DFT results

thermal ALD of Ru on Ru(0001) from Ru(Me-amd)2(CO)2, then N2O (doses: 10 Pa for 2 s then 100 Pa for 10 s, with 5 s purges, Me-amd: N,N'-dimethylacetamidinate) was studied in a mean-field microkinetic model on rev-vdW-DF2 (worse than guessing on published processes) (remark: this model missed its lab check; the model has no sink for the precursor's carbon, so any that stays limits growth; no growth of Ru, with solid C favoured; that may be false, as this functional puts deposition too far uphill), where its net Ru growth per cycle (100 °C) equals 0.00 atoms/nm².